Calculated properties

compound, space group, functional, Re εr at 633 nm wavelength, imaginary part of the relative permittivity at 633 nm
Sc6PSe2S3, "C2/m, monoclinic", r²SCAN, -2.8, 3.5
SrAuGa4, Cmcm, r²SCAN, -15, 27
Ba2Ga4AlGe3, "P-4m2, tetragonal", r²SCAN, 5.0, 23
Ba2RhSbO6, "Fm-3m, cubic", r²SCAN, 6.0, 0.31
ZrNiRuGa, "F-43m, cubic", r²SCAN, 8.7, 19
Fe5RhIr2, "I4/mmm, tetragonal", r²SCAN, 4.7, 22
Hf2Ni3AgAl2, "P3m1, trigonal", r²SCAN, 8.3, 13
La3RhAg, Cmcm, r²SCAN, -5.0, 17
La5RuTe4, "I4/m, tetragonal", r2SCAN+rVV10, 10, 5.4
TaPd2Pt4, "C2/m, monoclinic", r²SCAN, -3.8, 27
HfRu5Ga4, P4/mmm, r²SCAN, 6.3, 10
Ti6MnSe2, "P-62m, hexagonal", r²SCAN, -3.3, 26
La2PdPt3Ga2, P3m1, r²SCAN, -2.6, 9.0
Hf2Co3Ni, "R-3m, rhombohedral", r²SCAN, -3.0, 31
Mg5Au4Al4, I4/m, r²SCAN, -21, 21
La2Cu5Ge3, "Ibam, orthorhombic", r²SCAN, -2.0, 11